| crystal | system | method | remark | result |
|---|---|---|---|---|
| amorphous InGaZnO4 of low density (5.53 g/cm³) | O atom (bonded to 2 In and 2 Zn; 3.05 Å from the defect) at an O vacancy (charge 0; the missing O was bonded to 2 In and 1 Ga; nearest metals In at 1.5 Å, Ga at 1.7 Å, In at 2.5 Å, Zn at 3.2 Å and In at 3.5 Å) | HSE06 on r²SCAN geometries | such values missed their lab check; a learned potential made the glass | electric quadrupole coupling constant C_Q of the O-17 nucleus 2.74 MHz |
| dried a-SiO2 with strained, exposed Si atoms and 1.4 free OH groups per nm² | C atom (bonded to 3 H and Si; C-Si 1.85 Å) of intact adsorbed SiMe3(NHSiMe3), surface concentration Γ = 0.69 nm⁻² | HSE06 ΔSCF on r²SCAN+rVV10 geometries | its lab check passed, but had no case like this; one small patch, and a learned potential made the glass; the surface is metastable, as it has a lower form | C 1s BE (vs. E_vac of the adsorbate-free surface, one-point calibration to experiment) 289.91 eV |